First-principles data

Zr4RhCo3 [P4/mmm] was studied in r²SCAN, where its average DOS within approximately ±0.2 eV of the Fermi level equals 1.053 states/eV per atom.
Within LDA, γ-TiAl [P4/mmm] (+4.5% shear strain between [110] and [001]) is found to have an average DOS within approximately ±0.2 eV of the Fermi level of 0.922 states/eV per atom, a Fermi velocity averaged over the Fermi surface of 3.639 10⁵ m/s, an energy difference ΔE with respect to the unstrained lattice of 12.15 meV per atom and a shear stress of 5.628 GPa.
Within GGA-PBEsol, BaRh3Pb2 [P6/mmm] (on the lattice of BaRh3Sn2) is found to have an average DOS within approximately ±0.2 eV of the Fermi level of 0.366 states/eV per atom.
Within r²SCAN, AlCu₂Co₂Ir [Imm2] (pressure: 12 GPa) is found to have an average DOS within approximately ±0.2 eV of the Fermi level of 0.709 states/eV per atom, a spin polarisation of the electronic states near the Fermi level of -44.37 % and a largest atomic spin magnetic moment of 1.722 Bohr magnetons.
Within r2SCAN+rVV10, Ga₃ZnPt₄Y₂ [P4̄m2] is found to have an average DOS within approximately ±0.2 eV of the Fermi level of 0.408 states/eV per atom.
Sn₂CuAg₃ [Amm2] was studied in LDA, where its average DOS within approximately ±0.2 eV of the Fermi level equals 0.288 states/eV per atom.
Within HSE06, W₅AlTa₄ [P4/mmm] is found to have an average DOS within approximately ±0.2 eV of the Fermi level of 0.598 states/eV per atom.
Within GGA-PBEsol, Al₂PtTi [P4/mmm] (lattice fixed to that of TiNiAl₂) is found to have an average DOS within approximately ±0.2 eV of the Fermi level of 0.330 states/eV per atom and a Fermi velocity averaged over the Fermi surface of 4.386 10⁵ m/s.
Al₂In₂NAs₃ [Pmm2] (under uniaxial strain of +2% in the [001] direction, other dimensions fixed) was studied in GGA-PBEsol, where its average DOS within approximately ±0.2 eV of the Fermi level equals 0.039 states/eV per atom, its energy difference ΔE with respect to the unstrained lattice equals 2.428 meV per atom and its uniaxial stress (tension positive) equals 1.851 GPa.
LaPdInGa2 [Imm2] (+1.5% biaxial strain in the (100) plane) was studied in GAM, where its average DOS within approximately ±0.2 eV of the Fermi level equals 0.542 states/eV per atom.
Sn₂V [P6₄22] was studied in r²SCAN, where its average DOS within approximately ±0.2 eV of the Fermi level equals 0.243 states/eV per atom, its spin polarisation of the electronic states near the Fermi level equals -87.29 % and its largest atomic spin magnetic moment equals 1.192 Bohr magnetons.
FePt2Zn [P4/mmm] was studied in SOGGA, where its average DOS within approximately ±0.2 eV of the Fermi level equals 0.469 states/eV per atom, its Fermi velocity averaged over the Fermi surface equals 5.674 10⁵ m/s, its spin polarisation of the electronic states near the Fermi level equals -37.28 %, its largest atomic spin magnetic moment equals 2.958 Bohr magnetons and its M_orb for the most magnetic atomic species equals 0.065 Bohr magnetons.
Cu₃V [Pmmn] was studied in MS2, where its average DOS within approximately ±0.2 eV of the Fermi level equals 0.501 states/eV per atom.
W₂Ca₂N₅ [C2/m] was studied in r²SCAN, where its average DOS within approximately ±0.2 eV of the Fermi level equals 0.176 states/eV per atom.
SnNbS₂Se₂ [P3̄m1] was studied in GGA-PBEsol, where its average DOS within approximately ±0.2 eV of the Fermi level equals 0.372 states/eV per atom.
Within vdW-DF3-opt2, TaRuFeIn [F-43m] is found to have an average DOS within approximately ±0.2 eV of the Fermi level of 0.229 states/eV per atom, a Fermi velocity averaged over the Fermi surface of 2.248 10⁵ m/s, a VRH shear modulus G of 104.5 GPa, a modulus of elasticity (Hill average) of 271.2 GPa, an elastic stiffness c11 of 351.8 GPa and an elastic stiffness c12 of 159.7 GPa.